Simulation summary

Task: estimate the LAK on r2SCAN geometries result for a Ga atom (bonded to 4 O at 1.83 to 1.94 Å) in amorphous In-Ga-Zn-O (In:Ga:Zn = 4:1:1) (quenched sample no. 6, free of defects) (remark: such values missed their lab check; a learned potential made the glass; the sign means little, as η is near 1).
Answer: ⁷¹Ga quadrupole coupling constant (C_Q) 16.9 MHz